Calculated properties

NaKH4N2 (Pm), under an applied pressure of 1.5 GPa
functional: mBJ
electron band mass: 0.59 mₑ

tantala (Ta2O5) (Cmmm), biaxial ε_∥ = -1.6%, (001) plane
functional: GGA-PBEsol
remark: doubtful
electron band mass: 0.37 mₑ